Calculated properties

compound; case; functional; remark; ΔEB(In 1s, initial state) with respect to the pristine-film In average [eV]; initial-state In 1s core-level binding energy shift relative to the same atom in the defect-free structure [eV]
amorphous InGaZnO4 of low density (4.75 g/cm³); "In atom (with a share of the trapped electrons; neighbours O at 2.28 and 2.30 Å; nearest metal Zn at 3.39 Å; 3.65 Å from the defect) at an O vacancy holding one H (charge -1; as H on metal; the missing O was bonded to 2 In and 1 Ga; nearest metals Ga at 1.6 Å, In at 2.3 Å, Ga at 3.3 Å, In at 3.6 Å and In at 3.7 Å)"; r²SCAN; "not checked against measurements; a learned potential made the glass; metals trap two of the electrons, and in HSE06 such forms are almost never as stable as charge +1; without the cell's charged background, about 0.2 eV higher per unit of positive charge; with the core hole its sign may differ"; 0.12; -0.38